DFT results

| Crystal | Symmetry | Case | Theory | Isotropic ¹⁷O hyperfine constant A_iso [MHz] | ¹⁷O anisotropic HFCC A_aniso (A∥ = A_iso + 2A_aniso) [MHz] | Nuclear quadrupole coupling constant of ¹⁷O [MHz] | ∫(ρ↑ − ρ↓) dV over the atom's Voronoi cell [electrons] |
|---|---|---|---|---|---|---|---|
| α-quartz SiO2 | P3_221 | Os_Si, charge +1, spin 1/2, about C2 symmetry, nucleus: O with 1 Si at 1.67 Å and 1 Os at 1.80 Å, 1.8 Å from the atom with the most spin, mean of 2 alike | PBEsol on HSE06 geometries | -0.43 | -14.0 | -4.83 | 0.084 |